Computed values

Calculations on the (101) surface of Ir3Ge (space group I4/mcm) (8.8 Å film) with optB86b-vdW yield a calculated bandgap energy of 0.0 eV.
Calculations on a (001)-oriented surface of calcium lanthanum silicide CaLaSi2 (space group Cmcm) (6.6 Å film) with hybrid DFT (HSE06) yield a calculated bandgap energy of 0.0 eV.